Computed values

r2SCAN meta-GGA predicts that the Sc4Ir3Zn(10-11) surface in R-3m, rhombohedral (a half-occupied layer of Zn termination above Sc) has an E_surf of 1.73 J m⁻². r2SCAN meta-GGA predicts that the DyNi2Ge2(103) surface in I4/mmm, tetragonal (Ni termination above Ge) has an E_surf of 1.22 J m⁻². r2SCAN meta-GGA gives the (110) surface of La11Y5O24 in C2 (ending in LaO2 over Y2O2, LaO2 and LaO3, from the bulk band edges) an EA of 1.28 eV. HSE06 hybrid DFT gives the C14H28Cu2O20(011) surface in P-1, triclinic (H (out of H3O2) termination above a half-occupied layer of O, 2 H (out of H4O), H, H2O (out of H4O), a half-occupied layer of O, CuO, O, H, H2O2 (out of H3O2) and H, from the bulk band edges) an EA of 3.09 eV. HSE06 hybrid DFT gives a substitutional antimony impurity at the tin site in 2H-SnS2 in P-3m1, trigonal a zero-phonon line for hole capture in charge state 0 of 1.59 eV, a relaxation energy for hole capture in charge state 0 of 0.48 eV, an average vibrational quantum for hole capture by a center of charge 0 of 34 meV, a lower limit of the Huang-Rhys parameter for hole capture at q = 0 of 14.3, a classical barrier for nonradiative hole capture in charge state 0 of 0.64 eV and a photoluminescence peak energy for radiative recombination of a valence-band hole with the defect in charge state 0 of 1.11 eV. r2SCAN meta-GGA gives a neutral boron monovacancy in YB6 in Pm-3m, cubic (boron-rich environment) an unrelaxed formation energy E_f of 2.97 eV. HSE06 hybrid DFT gives Al on Hf's site next to Sr on Hf's site in HfZrO4 in Pc (an ordered alloy) (remark: the host may rearrange around Al_Hf–Sr_Hf(0); the host may rearrange around Al_Hf(+1); the host may rearrange around Sr_Hf(+2)) a binding energy Eb (> 0 is attractive) for Fermi level at the host's own trapped hole's level of 0.45 eV. r2SCAN with HSE06 band edges predicts that a substitutional cobalt impurity at the indium site in bixbyite In2O3 in Ia-3, cubic (8a site, fractional coordinates 0, 0, 0, growth limit where the defect forms most readily) (remark: further charges may be stable) has a formation energy at the VBM for charge state +2 of -0.91 eV, a formation energy at the VBM for charge state +1 of -0.51 eV, a formation energy at the VBM for charge state 0 of 0.97 eV and a formation energy at the VBM for charge state -1 of 3.64 eV. r2SCAN with HSE06 band edges gives O vacancy in HfNb3O6 in R-3 (site 18f at 0.02 0.2 0.67) (remark: further charges may be stable) a (0/−1) thermodynamic transition level above the valence band edge of 1.46 eV, a (0/−1) thermodynamic transition level below the conduction band edge of 0.54 eV, a (−1/−2) thermodynamic transition level above the valence band edge of 1.79 eV and a (−1/−2) thermodynamic transition level below the conduction band edge of 0.22 eV. r2SCAN with HSE06 band edges gives a substitutional tin impurity at the silicon site in low quartz (SiO2) a zero-phonon line for hole capture in charge state -1 of 6.09 eV, a relaxation energy for hole capture in charge state -1 of 1.88 eV, an average vibrational quantum for hole capture by a center of charge -1 of 66 meV, a lower limit of the Huang-Rhys parameter for hole capture at q = -1 of 28.3, a classical barrier for nonradiative hole capture in charge state -1 of 2.36 eV and a photoluminescence peak energy for radiative recombination of a valence-band hole with the defect in charge state -1 of 4.22 eV. r2SCAN+rVV10 predicts that Ca(H2PO4)2·H2O in P-1 has an energy of exfoliation of 51.4 meV Å⁻², an exfoliation energy of 45 meV/atom, an exfoliation energy E_exf with the layer frozen at its bulk geometry of 85.8 meV Å⁻² and a single-layer ionization energy (IE) of 6.95 eV. HSE06 hybrid DFT gives the half-Heusler TiCoSb(100) surface (a half-occupied layer of Co termination above TiSb, from the bulk band edges) an EA of 2.97 eV. r2SCAN+rVV10 gives the In2AlAs3(116) surface in I-4m2, tetragonal (In2AlAs3 termination above In2AlAs3, from the bulk band edges) an ionisation energy of 5.20 eV. r2SCAN with HSE06 band edges predicts that a substitutional nitrogen impurity at the selenium site in CuZn2AlSe4 in I-42m, tetragonal (under the most favorable growth conditions for the defect) (remark: further charges may be stable) has a formation energy at the VBM for charge state 0 of 2.98 eV and a formation energy at the VBM for charge state -1 of 3.40 eV. r2SCAN+rVV10 gives the BiSb3S6(10-1) surface in P21/m, monoclinic (S termination above Sb and S) an E_surf of 0.39 J m⁻². DD-RSH-CAM predicts that a substitutional zirconium impurity at the scandium site in SrSc2S4 in Pnma, orthorhombic (4c site (0.08, 0.25, 0.9)) (remark: further charges may be stable) has a (+1/0) thermodynamic transition level above the valence band edge of 2.40 eV and a (+1/0) thermodynamic transition level below the conduction band edge of 0.37 eV.